1. Pt3LaGe (space group #63): r2SCAN meta-GGA bulk modulus 156 GPa
2. Cs3Cd(NO3)I4 (space group Pnma): r2SCAN+rVV10 mean Bader basin volume (Cs) 38.7 Å³, mean Bader basin volume (Cd) 21.7 Å³, mean Bader basin volume (N) 6.1 Å³, mean Bader basin volume (I) 54.4 Å³, mean Bader basin volume (O) 17.4 Å³
3. Pu2BaK2O7 (space group #139): r2SCAN+U calculated least direct gap 1.60 eV, calculated band gap with spin-orbit coupling 1.54 eV
4. MgSc3N (space group #12): r2SCAN meta-GGA formation energy -0.8 eV per atom
5. Sn4PSe3 (space group #139): r2SCAN+rVV10 elastic constant (C11) 140 GPa, elastic constant (C12) 31.3 GPa, elastic constant (C13) 19.5 GPa, elastic constant (C33) 127 GPa, elastic constant (C44) 15.8 GPa, elastic constant (C66) 16.8 GPa
6. Ni6Co5V (space group #71): r2SCAN meta-GGA formation energy 0.0 eV per atom
7. CoAs4F18 (space group #14): r2SCAN+U+rVV10 electrons per atom (filled shells, F 2p) 5.5, band centre from the valence band top (filled shells, F 2p) -3.41 eV
8. ScTi2Nb (space group P4/mmm): r2SCAN meta-GGA log moment slope with log volume 1.67, hydrostatic bulk modulus 89.0 GPa
9. Ni2ZnRb3F9 (space group #164): r2SCAN+U shifted to the HSE06 gap refractive index at 589 nm (across c) 1.55, refractive index at 589 nm (along c) 1.56
10. Ga3Au2Ag2 (space group #12): r2SCAN meta-GGA states at the Fermi level per eV per atom of its element (Ag 4d) 0.037, states at the Fermi level per eV per atom of its element (Au 5d) 0.062, states at the Fermi level per eV per atom of its element (Ga 4s) 0.062, states at the Fermi level per eV per atom of its element (Ga 4p) 0.30
11. Ga6La (space group #125): r2SCAN meta-GGA permittivity at 633 nm (ε1) -3.6, permittivity at 633 nm (ε2) 35
12. Al4AuFe3 (space group #123): r2SCAN meta-GGA mean Bader charge (Fe) -1.56 e, mean Bader charge (Au) -2.27 e, mean Bader charge (Al) 1.74 e
13. CrMgGd2O6 (space group #2): r2SCAN+U electrons per atom (filled shells, O 2p) 5.0, band centre from the valence band top (filled shells, O 2p) -2.71 eV
14. MoGd2O6 (space group #121): r2SCAN meta-GGA energy above hull 77 meV/atom, cohesive energy 6.48 eV/atom, density 6.33 g/cm³
15. Fr2AgSbCl6 (space group Fm-3m), 121Sb Mössbauer spectrum: r2SCAN+rVV10 isomer shift against InSb (Sb) -10.29 mm/s, quadrupole coupling (Sb) 0.00 mm/s
16. MoWBiNaO8 (space group #82): r2SCAN shifted to the HSE06 gap refractive index at long wavelengths 2.20, electronic permittivity 4.85, refractive index at 589 nm 2.28, birefringence at long wavelengths 0.058, birefringence at 589 nm 0.067, Abbe number 22
17. GaPaI6 (space group C2/m): HSE06 hybrid DFT calculated least direct gap 1.84 eV, calculated band gap with spin-orbit coupling 1.56 eV, calculated least direct gap with spin-orbit coupling 1.66 eV
18. CeScSb (space group I4/mmm): r2SCAN+rVV10 unscreened plasma energy of free electrons 2.18 eV, least unscreened plasma energy over polarisations 1.50 eV, lowest plasmon 14.09 eV, sunlight absorbed by an opaque piece 59 %, daylight through a 10 nm film 45 %, width of hyperbolic range 0.00 eV
19. AlNbO4 (space group C2/m): r2SCAN meta-GGA electron density of states mass 2.2 m_e, effective density of conduction states at 300 K 8.3e+19 per cm³, distance to the next conduction band 0.03 eV, hole mass 8.6 m_e, hole density of states mass 9.0 m_e, effective density of valence states at 300 K 6.8e+20 per cm³
20. C7H7CoNO6 (space group #15): r2SCAN+rVV10 field gradient Vzz (N) -7.36 ×10²¹ V/m², field gradient's asymmetry (N) 0.22, quadrupole coupling size (N) 3.64 MHz, highest NQR line (N) 2.93 MHz, field gradient Vzz (Co) -11.9 ×10²¹ V/m², field gradient's asymmetry (Co) 0.33
21. Y4Te5Se (space group #12): r2SCAN+rVV10 absorption of a small sphere in water (400 to 700 nm) 9.4 μm²/μm³, absorption of a small sphere in water (700 to 1350 nm) 0.11 μm²/μm³
22. MgSc (space group #129): r2SCAN meta-GGA wavelength (dip in reflectance) 450 nm, reflectance (dip in reflectance) 54 %
23. IrNi4Ca2Sb3 (space group #115): r2SCAN meta-GGA sizes of spin moments (with spin-orbit coupling, Ir) 0.46 μB, net spin moment (with spin-orbit coupling) 1.36 μB per formula unit
24. Sr2NiUO6 (space group P21/c): r2SCAN+U quadrupole coupling size (Ni) 0.605 MHz, highest NQR line (Ni) 0.346 MHz
25. Al3Zn4AuLa2 (space group #115): r2SCAN meta-GGA states at Fermi level with spin-orbit coupling 0.37 per eV per atom
26. MoCuF6 (space group #139): r2SCAN+U energy above hull 38 meV/atom, density 3.63 g/cm³
27. Pt5Pd5Ta2 (space group #12): r2SCAN meta-GGA absorption of a small sphere in water (400 to 700 nm) 9.2 μm²/μm³, absorption of a small sphere in water (700 to 1350 nm) 3.2 μm²/μm³
28. Ba5Pt2O11 (space group #15): r2SCAN meta-GGA mean Bader basin volume (Ba) 22.5 Å³, mean Bader basin volume (Pt) 11.7 Å³, mean Bader basin volume (O) 13.2 Å³
29. CuCo(PO4)2 (space group P21/m): r2SCAN+U field gradient Vzz (Cu) -16.7 ×10²¹ V/m², field gradient's asymmetry (Cu) 0.33, quadrupole coupling size (Cu) 89.0 MHz, highest NQR line (Cu) 45.3 MHz, field gradient Vzz (Co) 14.9 ×10²¹ V/m², field gradient's asymmetry (Co) 0.75
30. BiTeSe (space group #12): GW (G₀W₀@r2SCAN) calculated band gap 0.7 eV
31. Zn3AuLa3 (space group #44): r2SCAN meta-GGA absorption of a small sphere in water (400 to 700 nm) 27 μm²/μm³, absorption of a small sphere in water (700 to 1350 nm) 4.2 μm²/μm³
32. GeSe2O6 (space group #14): r2SCAN meta-GGA electrons per atom (filled shells, O 2p) 4.9, band centre from the valence band top (filled shells, O 2p) -2.51 eV